* Ni3Bi2Se2 (R-3m, #166): DFT (r2SCAN) calculated band gap in the presence of spin-orbit coupling 0.00 eV
* Sc5Sb2As (Pnma, #62): DFT (r2SCAN) calculated band gap in the presence of spin-orbit coupling 0.00 eV